[HSE06 on r2SCAN geometries] InGaZnO4 (amorphous), O atom (bonded to 1 In, 1 Ga and 1 Zn; 2.86 Å from the defect) at interstitial H (charge -1; as H on metal; nearest metals Zn at 1.7 Å, Ga at 1.7 Å, Zn at 2.7 Å, Ga at 3.2 Å and Ga at 3.2 Å) (remark: such values missed their lab check; a learned potential made the glass; usually not the lowest form at this charge): ¹⁷O QCC (C_Q) = 4.97 MHz